{"formula": "Ta3Ni2", "sg": "I4/mmm, no. 139", "case": "(110) facet, slab thickness = 8.9 Å", "xc": "r²SCAN+rVV10", "surface formation energy [J/m2]": 2.90}
{"formula": "CaPdGa2Ge", "sg": "I4mm, no. 107", "case": "(100) facet, slab thickness = 8.2 Å", "xc": "PBEsol+SOC", "remark": "doubtful: it includes the strain energy of another functional's geometry", "surface formation energy [J/m2]": 1.00}